Within ωB97X-D3(BJ), the gas-phase silylation MoO2I2 + SiH2Cl2 → MoO2(SiHCl2)I + HI is found to have a reacting Mo-I bond length in reactant 1 of 2.57 Å, a Mayer bond order of the reacting Mo-I bond in the first reactant of 1.12, a q(Mo) (Hirshfeld, reactant 1) of 0.75 e, a r(H-Si) for the reacting bond of reactant 2 of 1.47 Å and a MBO of the reacting H–Si bond in reactant 2 of 0.94.